compound & space group & case & method & remark & result \\
\hline
quartz (silica) & P3$_2$21 & $\mathrm{S_{O}}$–$\mathrm{V_{Si}}$ center & HSE06 & S_O–v_Si(-4) may not be converged; v_Si(-4) may not be converged & binding energy of the complex (> 0 is attractive) for n-type limit, E$_F$ = E$_c$ 1.40 eV \\
cotunnite HfO2 & Pnma & N on O's site, site 4c at 0.48 0.25 0.84 & r2SCAN with HSE06 band edges & further charges may be stable & E$_{ZPL}$ (electron capture, initial charge 0) 3.14 eV; structural relaxation energy after a defect of charge 0 captures an electron 1.26 eV; average phonon energy ⟨ħω⟩ for electron trapping at a defect of charge 0 52 meV; lower limit of the Huang-Rhys parameter for electron capture at q = 0 24.5; classical energy barrier to non-radiative electron capture by the defect in charge state 0 0.70 eV; luminescence peak if a centre of charge 0 captures an electron radiatively 1.88 eV \\
Ti$_3$Mn$_2$RuSi$_3$(131) slab & Amm2 & terminated by 2 Si, with 2 Ti beneath & r2SCAN & - & E$_{vac}$ − E$_F$ 4.54 eV \\
orthorhombic dicalcium silicide & Pnma & $\mathrm{B_{Si}}$ & r2SCAN with HSE06 band edges & - & number of singly occupied orbitals in the 0 charge state 1; number of singly occupied orbitals in the -1 charge state 0.00 \\
BaZnAsF & P4/nmm & Zn vacancy, in the growth that favours it most & r2SCAN with HSE06 band edges & - & defect formation energy at the valence band maximum (q = +2) 2.04 eV; defect formation energy at the valence band maximum (q = 0) 1.78 eV; defect formation energy at the valence band maximum (q = -1) 1.86 eV; defect formation energy at the valence band maximum (q = -2) 2.01 eV \\
cuprite cuprous oxide & - & argon hopping between interstitial positions, charge state 0 & r2SCAN & - & E$_{mig}$ for 3D diffusion 0.10 eV \\
Li$_2$Cu$_2$TeO$_6$(001) slab & C2/m & terminated by a half-occupied layer of Li, with 2 O, pattern: 1 of 2 that end so beneath & r2SCAN & - & change in distance of the outermost Li atoms from the slab midplane on relaxation -0.39 angstrom \\
PbAlO(BO3) & Pnma & (101) surface, ending in O over B, Pb, 2 O, Pb and O, from the bulk band edges & r2SCAN & - & VBM depth below vacuum 6.82 eV \\